Computed values

tetragonal cesium nickel oxide (Cs2NiO2) (space group I4/mmm) by BEEF-vdW → net magnetic moment 0.40 μB/atom
CrMn2Pt (space group P4/mmm) by DFT-PBEsol (remark: doubtful) → net magnetic moment 0.47 μB/atom